First-principles data

We ran DFT (PBE) on YZnGaO4 (R3m) (+1.6% biaxial strain parallel to (10-10), zero out-of-plane strain) and found that its electron effective mass m* is 0.32 m_e.

When ordered Mg0.75Hg0.25F2 (Pmmm) is calculated with SevenNet-l3i5+D3(BJ) (machine-learned potential), the frequency of the lowest Γ-point optical mode (negative values denote imaginary frequencies) is -60.87 cm⁻¹.

We ran HSE06@PBE on ordered In1.5Al0.5O3 (R3) (+2.4% biaxial strain parallel to (0001)) and found that its calculated energy band gap is 2.8 eV.

When TlSe-type In0.5Ga0.5Te is calculated with rev-vdW-DF2, the formation enthalpy is -0.3 eV atom⁻¹.

We ran DFT (PBEsol) on Li3Hg (Fm-3m) (+1.6% biaxial strain in the (110) plane) and found that its crystallographic density Dx is 5.277 g cm⁻³, its average nearest-neighbor distance is 2.801 Å, its minimum first-shell distance around Hg is 2.804 Å, its first-shell Hg bond distance (max.) is 2.853 Å and its εzz (z normal to the (110) plane) is -1.252 %.

When CsReSe4 (I4_1/amd) is calculated with DFT (PBE), the average volume per atom is 41 Å3/atom.

We ran r2SCAN meta-GGA on NaLiSn4As4 (P2/m) (+0.8% biaxial strain parallel to (001)) and found that its first-shell As bond distance (max.) is 3.029 Å and its εzz (z normal to the (001) plane) is -0.588 %.

We ran PBE+D3(BJ) on Sc2S2Se (P-3m1) (remark: doubtful) and found that its electron effective mass m* is 1.31 m_e.

When monoclinic zirconium dioxide (P2_1/c) (-0.75% biaxial strain parallel to (010)) is calculated with WC, the electron effective mass m* is 1.22 m_e.

When NbRh (Pmma) (applied [010]–[100] shear of +4.5%) is calculated with SCAN, the density of states N(E) averaged over approximately EF ± 0.2 eV is 0.885 states/eV per atom and the ⟨vF⟩ is 4.243 10⁵ m/s.

When FeAsS (P21/c) (+1% biaxial strain in the (100) plane) is calculated with DFT-LDA (remark: doubtful), the electron effective mass m* is 2.91 m_e.

When manganese titanate-II (under an applied pressure of 2 GPa) is calculated with PBE+U, the magnetization M is 0.0 Bohr magnetons per atom.